Calculated properties

According to r²SCAN+rVV10, the reaction NiCp2 → C10H9Ni* + H* (by C-H scission; NiCp2 = bis(cyclopentadienyl)nickel) at a full inhibitor layer of aniline (bound by aniline → C6H6N* + ½ H2; 1.9 per nm²) on Ru(0001) (clean surface) (slab cell with a surface area of 1.57 nm²) (remark: not checked against measurements) has a reaction energy from the separated reactants to the adsorbed products of -1.41 eV.
According to rev-vdW-DF2//r²SCAN+rVV10, the reaction [C6H13S]* + Mo(CO)6 → [C6H13S]Mo(CO)5* + CO at a full inhibitor layer of hexanethiol (bound by HexSH → C6H13S* + ½ H2; 5.6 per nm²) on clean TiN(100) (slab cell with a surface area of 1.78 nm²) (remark: not checked against measurements; from a constrained structure, not a true saddle; its electronic state is in doubt) has a reaction barrier from the adsorbed state of 6.18 eV.
According to transition-state theory on r²SCAN+rVV10, tris(methylcyclopentadienyl)yttrium adsorbed on a full inhibitor layer of aniline (bound by aniline + OH* → C6H6N* + H2O; 4.2 per nm²) on amorphous HfO2 with 6.7 OH/nm² (lateral cell area 1.19 nm², under 10 Pa of gas) (remark: not checked against measurements; one patch of a glass that a learned potential made; with estimated vibrations) has a log10 of the fractional coverage of physisorbed or chemisorbed intact molecules in equilibrium with the gas at 250 °C, not counting reactions of -6.8.
According to transition-state theory on rev-vdW-DF2//r²SCAN+rVV10, the reaction Hf(NMe2)4 → C8H23HfN4* + H* (by C-H scission; Hf(NMe2)4 = tetrakis(dimethylamido)hafnium) at a full inhibitor layer of pentanenitrile (bound by BuCN → C5H8N* + ½ H2; 2.7 per nm²), less one molecule per cell, on W(110) (clean surface) (lateral cell area 1.48 nm², under 10 Pa of gas) (remark: not checked against measurements; an unconfirmed saddle; with estimated vibrations) has a log10 of the reaction probability per surface collision at 250 °C of -6.4.